* InGaZnO4 quenched into the amorphous state at 270 K ps⁻¹, In atom (with a share of the trapped electrons; neighbours O at 2.08, 2.14, 2.26, 2.31 and 2.51 Å; nearest metal Zn at 2.89 Å; 1.88 Å from the defect) at an O vacancy (charge 0; the missing O was bonded to 2 In and 2 Zn; nearest metals Zn at 1.5 Å, Zn at 1.9 Å, In at 1.9 Å, In at 2.4 Å and Ga at 3.5 Å): r²SCAN (remark: such values missed their lab check, which had only other elements; a learned potential made the glass) quadrupole coupling C_Q of ¹¹⁵In 310 MHz, field-gradient asymmetry η 0.65
* amorphous indium gallium zinc oxide with an atomic ratio of In:Ga:Zn = 2:1:3, In atom (with a share of the trapped electrons; neighbours O at 2.19, 2.31, 2.38 and 2.46 Å; nearest metal Zn at 3.14 Å; 3.68 Å from the defect) at interstitial H (charge -1; as a hydroxyl; nearest metals In at 2.5 Å, Zn at 2.7 Å, In at 2.8 Å, In at 2.8 Å and In at 3.1 Å): LAK on r2SCAN geometries (remark: such values missed their lab check, which had only other elements; a learned potential made the glass; it may ionize in a larger cell; metals trap two of the electrons, and in HSE06 such forms are almost never as stable as charge +1; includes a lasting rearrangement of the glass) quadrupole coupling C_Q of ¹¹⁵In -172 MHz, field-gradient asymmetry η 0.76
* amorphous In-Ga-Zn oxide (In:Ga:Zn = 3:1:2), In atom (bonded to 5 O at 2.05 to 2.37 Å), defect-free, quenched sample 7: LAK on r2SCAN geometries (remark: such values missed their lab check, which had only other elements; a learned potential made the glass) quadrupole coupling C_Q of ¹¹⁵In 232 MHz
* amorphous In-Zn oxide (In:Zn = 1:3), In atom (bonded to 5 O at 2.05 to 2.40 Å), defect-free, quenched sample 2: HSE06 on r2SCAN geometries (remark: such values missed their lab check, which had only other elements; a learned potential made the glass) quadrupole coupling C_Q of ¹¹⁵In -175 MHz
* amorphous indium gallium zinc oxide with an atomic ratio of In:Ga:Zn = 1:2:1, In atom (bonded to 6 O at 2.09 to 2.48 Å), defect-free, quenched sample 4: r2SCAN with semicore states (remark: such values missed their lab check, which had only other elements; a learned potential made the glass) quadrupole coupling C_Q of ¹¹⁵In 167 MHz
* amorphous indium gallium zinc oxide with an atomic ratio of In:Ga:Zn = 1:3:2, In atom (bonded to 5 O; 3.58 Å from the defect) at interstitial H (charge -1; as H on metal; nearest metals Zn at 1.7 Å, In at 1.8 Å, Ga at 2.8 Å, In at 3.2 Å and Zn at 3.2 Å): r²SCAN (remark: such values missed their lab check, which had only other elements; a learned potential made the glass; the structure isn't a minimum in HSE06; usually not the lowest form at this charge) quadrupole coupling C_Q of ¹¹⁵In 149 MHz, field-gradient asymmetry η 0.81
* amorphous indium gallium zinc oxide with an atomic ratio of In:Ga:Zn = 4:2:3, In atom (bonded to 5 O; 2.97 Å from the defect) at an O vacancy (charge +2; the missing O was bonded to 1 In, 1 Ga and 1 Zn; nearest metals Zn at 2.1 Å, Ga at 2.4 Å, In at 2.5 Å, In at 3.0 Å and Zn at 3.0 Å): HSE06 on r2SCAN geometries (remark: such values missed their lab check, which had only other elements; a learned potential made the glass; the sign means little, as η is near 1) quadrupole coupling C_Q of ¹¹⁵In 291 MHz
* a-InGaO (In:Ga = 1:1), In atom (with a share of the trapped electrons; neighbours O at 2.08, 2.14, 2.17 and 2.50 Å; nearest metal Ga at 2.55 Å; 2.19 Å from the defect) at an O vacancy (charge 0; the missing O was bonded to 1 In and 2 Ga; nearest metals Ga at 1.6 Å, In at 2.2 Å, Ga at 3.1 Å, Ga at 3.7 Å and In at 3.8 Å): HSE06 on r2SCAN geometries (remark: such values missed their lab check, which had only other elements; a learned potential made the glass) quadrupole coupling C_Q of ¹¹⁵In -370 MHz, field-gradient asymmetry η 0.11
* amorphous indium gallium zinc oxide with an atomic ratio of In:Ga:Zn = 4:1:1, In atom (bonded to 5 O; 3.14 Å from the defect) at interstitial H (charge +1; as a hydroxyl; nearest metals In at 2.7 Å, In at 2.7 Å, In at 2.8 Å, In at 3.0 Å and In at 3.1 Å): r²SCAN (remark: such values missed their lab check, which had only other elements; a learned potential made the glass; the structure isn't a minimum in HSE06; includes a lasting rearrangement of the glass; the sign means little, as η is near 1) quadrupole coupling C_Q of ¹¹⁵In -352 MHz, field-gradient asymmetry η 0.91
* a-InZnO (In:Zn = 5:1), In atom (bonded to 6 O; 3.01 Å from the defect) at an O vacancy holding two H (charge +2; as one H on metal and a hydroxyl; the missing O was bonded to 4 In and 1 Zn; nearest metals Zn at 2.0 Å, In at 2.3 Å, In at 2.6 Å, In at 2.7 Å and In at 2.8 Å): HSE06 on r2SCAN geometries (remark: such values missed their lab check, which had only other elements; a learned potential made the glass) quadrupole coupling C_Q of ¹¹⁵In 199 MHz
* amorphous In2O3, In atom (bonded to 6 O; 3.46 Å from the defect) at interstitial H (charge +1; as a hydroxyl; nearest metals In at 2.7 Å, In at 2.8 Å, In at 3.1 Å, In at 3.2 Å and In at 3.2 Å): LAK on r2SCAN geometries (remark: such values missed their lab check, which had only other elements; a learned potential made the glass; includes a lasting rearrangement of the glass) quadrupole coupling C_Q of ¹¹⁵In -260 MHz
* amorphous In-Zn oxide (In:Zn = 1:1), In atom (bonded to 4 O; to 5 O without the defect; 2.38 Å from the defect) at an O vacancy (charge 0; the missing O was bonded to 3 In and 1 Zn; nearest metals In at 2.0 Å, In at 2.4 Å, Zn at 2.6 Å, In at 2.8 Å and Zn at 3.4 Å): r²SCAN (remark: such values missed their lab check, which had only other elements; a learned potential made the glass) quadrupole coupling C_Q of ¹¹⁵In 161 MHz, field-gradient asymmetry η 0.55
* amorphous In-Ga-Zn oxide (In:Ga:Zn = 3:1:1), In atom (bonded to 5 O at 2.12 to 2.17 Å), defect-free, quenched sample 3: HSE06 on r2SCAN geometries (remark: such values missed their lab check, which had only other elements; a learned potential made the glass) quadrupole coupling C_Q of ¹¹⁵In 235 MHz
* a-InGaO (In:Ga = 3:1), In atom (bonded to 5 O; to 6 O without the defect; 3.89 Å from the defect) at an O vacancy holding one H (charge +1; as H on metal; the missing O was bonded to 3 In and 1 Ga; nearest metals In at 2.1 Å, In at 2.4 Å, In at 2.5 Å, Ga at 3.2 Å and Ga at 3.4 Å): r²SCAN (remark: such values missed their lab check, which had only other elements; a learned potential made the glass; includes a lasting rearrangement of the glass) quadrupole coupling C_Q of ¹¹⁵In -130 MHz, field-gradient asymmetry η 0.78
* amorphous In-Ga-Zn oxide (In:Ga:Zn = 2:1:1), In atom (bonded to 5 O; 2.75 Å from the defect) at an O vacancy (charge 0; the missing O was bonded to 3 In and 1 Ga; nearest metals In at 1.5 Å, In at 1.9 Å, Ga at 2.4 Å, In at 2.8 Å and Zn at 3.2 Å): HSE06 on r2SCAN geometries (remark: such values missed their lab check, which had only other elements; a learned potential made the glass; includes a lasting rearrangement of the glass) quadrupole coupling C_Q of ¹¹⁵In 159 MHz
* amorphous indium gallium zinc oxide with an atomic ratio of In:Ga:Zn = 10:1:1, In atom (bonded to 6 O; 3.98 Å from the defect) at interstitial H (charge -1; as a hydroxyl; nearest metals In at 2.6 Å, In at 2.6 Å, In at 2.8 Å, In at 2.9 Å and In at 3.0 Å): LAK on r2SCAN geometries (remark: such values missed their lab check, which had only other elements; a learned potential made the glass; it may ionize in a larger cell; metals trap two of the electrons, and in HSE06 such forms are almost never as stable as charge +1; includes a lasting rearrangement of the glass) quadrupole coupling C_Q of ¹¹⁵In -115 MHz